DFT results

r2SCAN gives a neutral Ta vacancy defect in orthorhombic Bi2O9SrTa2 [Aea2, no. 41] (Ta-rich) (remark: Another defect let the crystal relax to a form that is 5 meV per atom lower, so the crystal is unstable at 0 K) a formation energy of 14.95 eV.
r²SCAN with HSE06 band edges predicts that Eu on the Sc site in AlO3Sc perovskite has a zero phonon line (hole capture at charge -1) of 4.23 eV, a relaxation energy (hole capture at charge -1) of 0.74 eV, a mean phonon energy (hole capture at charge -1) of 76 meV, a lower bound on the Huang Rhys factor (hole capture at charge -1) of 9.7, a classical barrier to nonradiative capture (hole capture at charge -1) of 4.12 eV and an emission peak if radiative (hole capture at charge -1) of 3.49 eV.
r²SCAN with HSE06 band edges gives a N vacancy defect in tetragonal CLi2N2 [I4/mmm, no. 139] a zero phonon line (hole capture at charge 0) of 3.66 eV, a relaxation energy (hole capture at charge 0) of 1.23 eV, a mean phonon energy (hole capture at charge 0) of 129 meV, a lower bound on the Huang Rhys factor (hole capture at charge 0) of 9.5, a classical barrier to nonradiative capture (hole capture at charge 0) of 1.21 eV and an emission peak if radiative (hole capture at charge 0) of 2.44 eV.
r²SCAN with HSE06 band edges predicts that H in an interstitial position in cubic O8SnTe3 [Ia-3, no. 206] has a transition level above valence band (+1/-1) of 3.81 eV and a transition level below conduction band (+1/-1) of 0.84 eV.
r²SCAN with HSE06 band edges predicts that interstitial H in Sr2InTaO6 [P21/c] has a transition level above valence band (+1/-1) of 4.28 eV and a transition level below conduction band (+1/-1) of 1.56 eV.
HSE06 gives N on the O site adjacent to H in an interstitial position in alpha-Al2O3 a transition level above valence band (+2/+1) of 0.81 eV, a transition level below conduction band (+2/+1) of 7.30 eV, a transition level above valence band (+1/0) of 0.98 eV, a transition level below conduction band (+1/0) of 7.13 eV, a transition level above valence band (0/-2) of 6.87 eV and a transition level below conduction band (0/-2) of 1.23 eV.
r²SCAN with HSE06 band edges gives Al on the Be site in tetragonal As4Be2GeSi [I-4, no. 82] (site 2c at 0 0.5 0.25, in the growth that favours it most) a formation energy with Fermi level in mid gap of 0.49 eV.
r2SCAN predicts that a (001) slab of orthorhombic Al4CuPdY2 [Amm2, no. 38] (top layer Y, then 2 Al and Pd and, on the other side, top layer Y, then 2 Al and Cu) has a mean surface energy of 1.34 J/m² and a mean tensile surface stress averaged over directions of 0.8 N/m.